DFT results

1. CsPbBr3 in Cmcm, no. 63, uniaxial [100] strain of +1%: revPBE0 calculated minimum direct band gap 4.493 eV